First-principles data

We ran PBEsol on Cu2GaAlO4 in P-3m1 (+1% uniaxial strain along [11-20]) and found that its lattice constant a is 2.913 Å, its lattice constant c is 11.35 Å, its density is 5.692 g/cm³, its mean distance to the nearest neighbour is 1.873 Å, its shortest distance from O to its first shell of neighbours is 1.847 Å and its longest distance from O to its first shell of neighbours is 1.981 Å.